DFT results

r2SCAN predicts that a neutral bismuth-site vacancy in tetragonal AgAlBiCaY₄ (space group P4/mbm, #127) has a change of the net moment by a vacancy of 0.00 μB. band alignment in G0W0 (on r2SCAN's bands) gives the (22-1) face of triclinic BiGaHf₂O₁₆PbTi₃ (space group P-1, #2) an ionisation energy by G0W0 of 8.54 eV and an electron affinity by G0W0 at the most stable face of 5.33 eV. PBEsol predicts that orthorhombic Ca₇CuO₁₆Zn₈ (space group Pmn2₁, #31) has a net moment of 0.00 μB/atom. r2SCAN gives alpha-AlF₃ (space group R-3c, #167) a net moment of 0.00 μB/atom. r2SCAN predicts that orthorhombic AlLi₄MgPd₄ (space group Cmmm, #65) has a volume of 14.6 Å³/atom. r2SCAN predicts that Cs4CuCl5 (space group Pm) has a volume of 35.2 Å³/atom. r2SCAN0 predicts that triclinic Al₇F₂₄Mn (space group P-1, #2) has a density of 3.35 g/cm³ and an energy above competing phases of 13 meV/atom. r2SCAN predicts that In2Hf3S6 (space group P-31m) has a density of 5.95 g/cm³, an energy above competing phases of 64 meV/atom, a cohesive energy of 5.20 eV/atom and a states at Fermi level of 0.31 per eV per atom. PBEsol predicts that the (01-15) face of rhombohedral B₄Hf₂N₄Zr₅ (space group R-3m, #166) has a work function of 3.32 eV. r2SCAN gives Zr3NiCu4 (space group P4/mmm) a density of 7.81 g/cm³, an energy above competing phases of 92 meV/atom, a cohesive energy of 4.82 eV/atom and a states at Fermi level of 0.46 per eV per atom. a learned potential, on a structure that the potential relaxed and DFT didn't gives BaSc2Ti3Tc4 (space group P4/nmm) a volume by a learned potential, on a structure that it relaxed and DFT didn't of 21.66 Å³ per atom, a formation energy by a learned potential, on a structure that it relaxed and DFT didn't of -0.231 eV per atom and an energy above rivals by a learned potential, on a structure that it relaxed and DFT didn't of 90 meV per atom. r2SCAN+rVV10 predicts that trigonal Al₃SbTe₃ (space group P-3m1, #164) has a density of 4.24 g/cm³, an energy above competing phases of 68 meV/atom and a cohesive energy of 3.44 eV/atom. r2SCAN predicts that tetragonal Cu₃La₄LiO₄Se₄ (space group P-42m, #111) has a volume of 18.3 Å³/atom. r2SCAN+rVV10 predicts that monoclinic In₃Li₃S₄Se₄Zn₂ (space group P2₁/m, #11) has a density of 4.18 g/cm³, an energy above competing phases of 39 meV/atom and a cohesive energy of 3.45 eV/atom. LDA gives hexagonal GaInO₃ (space group P6₃/mmc, #194) a shear modulus of 81 GPa and a Young's modulus of 215 GPa. r2SCAN predicts that monoclinic AsCuF₆ (space group C2/m, #12) has a density of 3.80 g/cm³, an energy above competing phases of 98 meV/atom and a cohesive energy of 3.48 eV/atom. r2SCAN gives Li2ScHfN3 (space group P21/c) a computed band gap of 1.74 eV. r2SCAN gives rhombohedral Ag₈Pt₇Sn (space group R-3m, #166) a net moment of 0.00 μB/atom. r2SCAN predicts that Cr3Si-type Mo₃Si (slab: large) (remark: +2.80 eV on another face) has an adsorption energy of C less that of O by r2SCAN of 3.34 eV. r2SCAN predicts that Y2Th2UO10 (space group R-3m) has a density of 8.49 g/cm³, an energy above competing phases of 23 meV/atom and a cohesive energy of 7.50 eV/atom. HSE06 predicts that rhombohedral MgSeTeZn (space group R3m, #160) has a volume of 27.8 Å³/atom. r2SCAN gives the (010) face of orthorhombic As₃B₄P (space group Pmn2₁, #31) an ionization energy of 4.90 eV. r2SCAN predicts that the (10-11) face of hexagonal Hf₃Si₃V₂ (space group P6₃/mcm, #193) has a work function of 3.64 eV. r2SCAN gives FeAlN (space group P4/nmm) a volume of 10.0 Å³/atom. PBEsol predicts that La16Rh15In8B (space group Imm2) has a density of 8.66 g/cm³, an energy above competing phases of 56 meV/atom and a states at Fermi level of 0.62 per eV per atom. r2SCAN gives monoclinic As₄Cd (space group P2₁/c, #14) a volume of 24.6 Å³/atom. r2SCAN gives fluorite-type F₂Mn a density of 4.50 g/cm³, an energy above competing phases of 34 meV/atom and a cohesive energy of 4.52 eV/atom. Experimentally, F2Mn (P42/mnm) has a cohesive energy of 4.44 eV per atom (heats of formation). Experimentally, F2Mn (tetragonal, P42/mnm) has a density of 3980 kg/m³ (298 K). HSE06 predicts that tetragonal Al₁₀CaTe₂₀Zn₄ (space group I-4, #82) has a computed band gap of 2.65 eV. r2SCAN gives Zr3C2Te (space group R-3m) a shear modulus of 111 GPa and a Young's modulus of 272 GPa. r2SCAN gives the (010) face of orthorhombic ErNiSc (space group Pnma, #62) (spin polarization neglected) a work function of 3.26 eV. r2SCAN+rVV10 gives trigonal Al₂SbTe (space group P-3m1, #164) a volume of 30.5 Å³/atom. HSE06 predicts that LiGeSi2As3 (space group Pnma) has a computed least direct gap of 1.80 eV.